Calculated properties

According to r2SCAN meta-GGA, an ordered alloy with B on 1 of 6 Al sites in AlN (P63mc) (wurtzite structure, neutral Al5BN6 cell of symmetry P31m, in tension along [0001], other stresses relaxed) (remark: not checked against measurements; earlier instabilities weren't tested) has a Δσ_ideal/σ_ideal(pure host) of -34.2 %.

At the r2SCAN meta-GGA level, Cl on O's site in amorphous In-Ga-Zn oxide (In:Ga:Zn = 1:3:6) (at an O site originally bonded to Ga at 1.82 Å, Zn at 1.87 Å, Zn at 1.94 Å) (remark: a learned potential made the glass; not checked against measurements; one site in one model) shows a reaction energy for filling the oxygen vacancy with ½Cl2 (charge state 0 → +1, Fermi level at the CBM, negative if favorable) of -1.37 eV and a reaction energy for filling the oxygen vacancy with ½Cl2 (charge state +2 → +1, Fermi level at the CBM, negative if favorable) of -2.04 eV.

According to r2SCAN meta-GGA, Er-doped monoclinic Hf0.5Zr0.5O2 (P21/c) with Er on 6.25% of cation sites and charge-compensating vacancies on 1.56% of O sites (stress-free, one quasi-random Hf15Zr15Er2O63 cell) (remark: not checked against measurements) has a relative energy with respect to the ferroelectric Pca2_1 phase of -47.2 meV per formula unit.

According to PBE0-D3(BJ), the gas-phase reaction GeMe4 + H2O → GeMe3(OH) + CH4 has a magnitude of the imaginary vibrational frequency at the first-order saddle point of 1266 cm^-1, a r‡(O···H), breaking of 1.166 angstrom, a r‡(Ge···C), breaking of 2.436 angstrom, a TS C-H bond distance (bond being made) of 1.435 angstrom and a TS Ge-O bond distance (bond being made) of 2.113 angstrom.

At the HSE06 hybrid DFT level, an interstitial lithium atom in alpha-germanium monotelluride (R3m) shows a shortest Li–Te bond length, q = +1 of 2.68 angstrom.

At the RPBE//rev-vdW-DF2 level, cyclo[CCCHCHCH] adsorbed on Co/Si-terminated CoSi(100) precovered with 16.2 Si per nm² (1.17 nm² cell) (remark: the same calculation in rev-vdW-DF2 missed its lab check on clean surfaces; the surface itself rearranges; the layer rearranges into a lower form than its reference; the layer is metastable) shows a ΔE_form (ref. CH4(g) and H2(g)) of 6.20 eV and a change in adsorption energy relative to the clean surface (positive = weaker binding) of -1.62 eV.

According to r2SCAN on r2SCAN+rVV10 geometries, a C atom (in C2H5; bonded to 2 H and C, and to Si of the surface) of reacted GaEt3 (split into C4H10Ga (on Si and Ti) and C2H5 (on Si and Ti)) on clean C54-TiSi2(001) (coverage 0.64 per nm²) (remark: the thin slab distorts; the surface is metastable, as it has a lower form; other products may be lower) has a Bader charge on C in the ground state of -0.60 e, a Bader charge of C with the core hole (hole charge included) of -1.31 e and an increase in the adsorbate's Bader electron population with the core hole (an overestimate of the charge transfer) of 0.47.

At the HSE06 hybrid DFT level, gallium interstitial migration in zinc-blende Si0.5Ge0.5 (F-43m) (an ordered alloy, path: the lowest for long-range travel, charge +1) (remark: not checked against measurements) shows an E_mig of 1.45 eV, a volume of migration, defined as +∂E_m/∂p of 3.4 Å^3, a slope of migration energy vs. tensile biaxial strain in the (001) plane of -23 meV/%, a lower limit over orientations of the slope of hopping barrier versus tensile strain, uniaxial loading along [110] of -63 meV/% and a maximum strain derivative of the migration barrier over orientations, uniaxial stress along [110] (tensile strain positive) of 40 meV/%.